First-principles data

Crystal; Symmetry; System; Theory; Remark; Result
Mg₉InGa₂; P4/mmm; Ge_Ga center, 1 of 8 replaced; HSE; -; substitution energy 0.05 eV
Sr₃MnFeO₇; I4mm; F_O center (next to 1 Fe and 1 Mn), 1 of 28 replaced; GGA-PBEsol; doubtful; "spin polarisation near the Fermi level -30.90 %; net spin moment of the cell 26.36 μB"
InGa₂AlP₄; P4̄2m; -; HSE; -; computed band gap 2.24 eV
AgCu₂TiS₄; I4̄2m; Se_S center, 1 of 16 replaced; HSE; -; substitution energy 0.14 eV
Sc₂NiAl; P4/mmm; -; GGA-PBEsol; -; "density of states within about 0.2 eV of the Fermi level 0.608 states/eV per atom; mean Fermi velocity 3.556 10⁵ m/s; shear modulus (Hill average) 43.12 GPa; Young's modulus (Hill average) 112.3 GPa; elastic constant C11 146.1 GPa; elastic constant C12 70.39 GPa"
BaLa₂O₄; Fd3̄m; Hf_La center, 1 of 8 replaced; vdW-DF; doubtful; "net spin moment of the cell 0.001 μB; largest spin moment on one atom 0.000 μB"
CaMgSc₂Zn₄; R3̄m; -; SevenNet-0 (machine-learned potential); -; formation energy -0.27 eV per atom
BaScAs; P4/nmm; (101) surface, 7.9 Å film; BEEF-vdW; -; work function 2.57 eV
YRhSb; F4̄3m; (110)-oriented surface, 9.1 Å thick film; PET-OMat-S (machine-learned potential); -; surface energy 0.96 J/m²
Hf₅Al₁₁; P4mm; -; rev-vdW-DF2; -; density of states within about 0.4 eV of the Fermi level 0.376 states/eV per atom
Fe₃Pt₂Ni₃; Pmmm; Fe_Pt⁰ center, 32-atom cell, chemical potentials of the pure elements; BEEF-vdW; doubtful: it includes the strain energy of another functional's geometry; formation energy 0.60 eV
GeSiC₃; Imm2; B_C center (next to 3 C), 1 of 30 replaced; GFN1-xTB (tight binding); -; density of states within about 0.4 eV of the Fermi level 0.088 states/eV per atom